Calculated properties

* α-cristobalite SiO2(101) with 4.9 single silanols per nm², reaction O-H* + RuCp2 → O-Ru(C5H5)* + CpH (RuCp2 = bis(cyclopentadienyl)ruthenium), 1.63 nm² cell: optB88-vdW//r2SCAN+rVV10 (remark: r2SCAN+rVV10 missed its lab check on barriers) reaction barrier from the adsorbed state 1.66 eV, apparent activation energy relative to the separated reactants 0.72 eV
* pristine (100) surface of TiN, reaction Co(iPr-amd)2 → C16H33CoN4* + H* (by C-H scission, with the H going to the surface's N; Co(iPr-amd)2 = bis(N,N'-diisopropylacetamidinato)cobalt), simulation cell cross-section 1.78 nm²: RPBE//r2SCAN+rVV10 (remark: r2SCAN+rVV10 missed its lab check on barriers) apparent activation energy relative to the separated reactants 2.65 eV
* bare (110) face of tungsten, MoF6 adsorbed on a full inhibitor layer of butanal (bound by butanal → C4H7O* + ½ H2; 4.0 per nm²), 1.48 nm² periodic slab, gas held at 10 Pa: transition-state theory on rev-vdW-DF2//r2SCAN+rVV10 (remark: not checked against measurements; the adsorbed precursor is ionized, so this holds only at about one per cell; with estimated vibrations) log₁₀ of the equilibrium fractional surface coverage of the undissociated molecule at 400 °C, reactions excluded -5.6
* bare (111) face of copper, HfCl4 adsorbed on a full inhibitor layer of p-toluidine (bound by toluidine → C7H8N* + ½ H2; 4.0 per nm²), less one molecule per cell,, simulation cell cross-section 1.48 nm²: transition-state theory on rev-vdW-DF2//r2SCAN+rVV10 (remark: not checked against measurements; it binds more strongly between the inhibitors; with estimated vibrations) log10(k_des/s⁻¹) for molecular desorption at 150 °C 12.6
* (-111) facet of monoclinic HfO₂ bearing 2.3 terminal and 6.9 bridging chlorine atoms per square nanometer, reaction Mo(CO)6 → Mo(CO)5* + CO, simulation cell cross-section 1.31 nm²: optB88-vdW//r2SCAN+rVV10 (remark: r2SCAN+rVV10 missed its lab check on barriers; includes the strain of a crowded layer) reaction barrier from the adsorbed state 1.42 eV, apparent activation energy relative to the separated reactants 0.85 eV
* Cl/NH-terminated β-Si₃N₄(0001) (6.0 Cl nm⁻², 6.0 NH nm⁻²), reaction HfCl4 → HfCl4 (which only trades Cl with the surface, and is left with no bond to it), simulation cell cross-section 1.50 nm²: rev-vdW-DF2//r2SCAN+rVV10 (remark: not checked against measurements; a product has no bond to the surface, and might desorb) reaction energy before product desorption, relative to the separated reactants -0.28 eV
* bare (0001) face of ruthenium, reaction Hf(MeCp)2Me2 → C14H19Hf* + H* (by C-H scission; Hf(MeCp)2Me2 = dimethylbis(methylcyclopentadienyl)hafnium) at a full inhibitor layer of aniline (bound by aniline → C6H6N* + ½ H2; 1.9 per nm²), 1.57 nm² periodic slab, gas held at 10 Pa: transition-state theory on optB88-vdW//r2SCAN+rVV10 (remark: not checked against measurements; with estimated vibrations) Arrhenius E_a of the reaction from the adsorbed state at 250 °C 0.26 eV, log10(k/s⁻¹) from the adsorbed state at 250 °C 8.7, log10 of the back-reaction rate constant in s⁻¹ at 250 °C 6.9, log10 of the probability of reaction per gas-surface collision at 250 °C -0.3
* Si(100)-(2×1), with one H on each dimer atom, carrying the product of RuO4 → RuO3* + O* (with further changes of bonds, opening one of the surface's Si-Si bonds, with one of its O inserted into a bond of the surface), H2 adsorbed, 1.18 nm² cell: transition-state theory on optB88-vdW//r2SCAN+rVV10 (remark: not checked against measurements; the precursor's own reaction is doubtful; the reference surface relaxed to a lower form) log10(k_des/s⁻¹) for molecular desorption at 150 °C 12.5, log10(k_des/s⁻¹) for molecular desorption at 250 °C 12.6, log10(k_des/s⁻¹) for molecular desorption at 350 °C 12.5, log10(k_des/s⁻¹) for molecular desorption at 450 °C 12.5